| Formula | Space group | Case | Theory | Result |
|---|---|---|---|---|
| Mo2Ta | Fd-3m | - | Eliashberg theory (on r2SCAN's linear response, with PBEsol's spin-orbit correction) | Sommerfeld coefficient γ (r2SCAN, SOC-corrected where applicable) 19.11 mJ/(mol K²); anisotropic Eliashberg Tc (r2SCAN, with any spin-orbit correction) 15.2 K; λep 1.18; superconducting Tc within the isotropic approximation to Eliashberg theory 14.5 K; superconducting gap variation across the Fermi surface (r2SCAN, SOC-corrected where applicable) 36 %; clean-limit λL (r2SCAN, SOC-corrected where applicable) 78 nm |
| Li2S4SnZn | Pmn2_1 | - | r2SCAN | maximum thickness-mode coupling k_t² for longitudinal bulk acoustic waves 1.3 %; maximum longitudinal piezoelectric strain coefficient 4.9 pC/N; e33,max 0.27 C/m²; largest thin-film transverse piezoelectric coefficient e31,f 0.27 C/m²; largest g33 over all crystal orientations 69.5 mV m/N; maximum piezoelectric energy-harvesting FOM (e31,f)²/(ε_0ε_r) 1.1 GPa |
| α-quartz germanium dioxide | P3_121 | - | HSE06 | magnetic moment 0.00 Bohr magnetons per atom |
| BiCuP2Te6 | R-3 | gap: HSE06, wavelength: 589, thickness: 500 | r2SCAN+rVV10 with independent particles and HSE06's gap, at long wavelengths | static refractive index in the independent-particle approximation 3.779; static birefringence Δn (IPA) 0.628 |
| O8PbSr6 | Fm-3m | - | HSE06 | formation enthalpy -2.42 eV per atom |
| Al2Te3 | Cc | - | AMSET without the carriers' screening of phonons (r2SCAN's bands fitted to HSE06's, with spin-orbit coupling) | ratio of POP to total scattering rate for holes in the pristine crystal at T = 600 K 92 %; ratio of the maximum p-type power factor along the best axis to the worst-axis power factor at the same carrier concentration (AMSET, 600 K) 8.7; peak thermoelectric power factor (PF) for holes along the most favorable axis calculated with AMSET at 600 K 11.6 μW/(cm K²); AMSET electrical conductivity at 600 K for a hole concentration of 10¹⁹ cm⁻³ 13 S/cm; μp from AMSET at 600 K and 10¹⁹ holes/cm³ 8 cm²/(V s) |
| Bi24Nb2O41 | P222 | - | r2SCAN | max. thickness-shear k² 3.7 %; largest thin-film transverse piezoelectric coefficient e31,f 1.44 C/m²; maximum piezoelectric energy-harvesting FOM (e31,f)²/(ε_0ε_r) 3.2 GPa |
| lead metasilicate(0001) | R-3 | - | r2SCAN+rVV10 | surface formation energy 0.13 J m-2 |